Computed values

At the hybrid DFT (HSE06) level, BaYCuTe3 [P21/m] shows a calculated band gap of 1.03 eV.

According to DFT (r2SCAN), Ti5Sb8 [I4122] has an electrons per atom (filled shells, Ti 3d) of 3.1, a band centre from the Fermi level (filled shells, Ti 3d) of -1.87 eV, an electrons per atom (filled shells, Sb 5s) of 1.7, a band centre from the Fermi level (filled shells, Sb 5s) of -9.76 eV, an electrons per atom (filled shells, Sb 5p) of 3.5 and a band centre from the Fermi level (filled shells, Sb 5p) of -3.46 eV.